Computed values

With DFT-PBEsol, we obtain for the (10-10) facet of hexagonal Laves phase Fe2Hf (12.6 Å film) a magnetic moment of 0.93 μB/atom.

With TASK, we obtain for the (11-20) facet of RhKF6 (R-3m) (11.3 Å film) a magnetic moment of 0.25 μB/atom.